Computed values

triclinic Cr4OF11 [No. 2] by r2SCAN+U => EFG tensor eigenvalue Vzz for O -10.7 ×10²¹ V/m², (Vxx − Vyy)/Vzz at the O site 0.94, magnitude of CQ(O) 6.65 MHz, highest pure quadrupole resonance frequency of oxygen 1.77 MHz